At the PET-MAD-S 1.6 (machine-learned potential) level, Cd<sub>12</sub>S<sub>10</sub>TeSe (P1) shows a polycrystalline shear modulus in the Voigt-Reuss-Hill approximation of 15.42 GPa, a VRH Young's modulus of 42.44 GPa, a Γ-point frequency of the computational cell's topmost phonon branch of 295.5 1/cm, an enthalpy of mixing ΔH<sub>mix</sub> from the Cm end members Cd<sub>6</sub>S<sub>5</sub>Se and Cd<sub>6</sub>S<sub>5</sub>Te of 0.115 meV per atom, a Hill-averaged Poisson ratio of 0.376 and a longitudinal acoustic velocity (polycrystalline average) of 3.969 km/s.
At the MEAM (force field) level, MnFe<sub>3</sub> (Cmmm) shows a polycrystalline shear modulus in the Voigt-Reuss-Hill approximation of 77.10 GPa, a VRH Young's modulus of 200.1 GPa, a Hill-averaged Poisson ratio of 0.297, a longitudinal acoustic velocity (polycrystalline average) of 5.857 km/s, a v<sub>t</sub> (polycrystal) of 3.146 km/s and a Debye temperature derived from elastic moduli of 458.6 K.
According to DFT-PBEsol, ScInO3 (R3c) has a polycrystalline shear modulus in the Voigt-Reuss-Hill approximation of 70.82 GPa, a VRH Young's modulus of 187.4 GPa, a C<sub>11</sub> of 296.1 GPa, a C<sub>12</sub> of 155.0 GPa and a C<sub>13</sub> of 119.3 GPa.
According to MACE-MPA-0 (machine-learned potential), ordered Sn<sub>0.5</sub>Si<sub>0.5</sub>O<sub>2</sub> (C2) has a polycrystalline shear modulus in the Voigt-Reuss-Hill approximation of 15.86 GPa and a VRH Young's modulus of 38.12 GPa.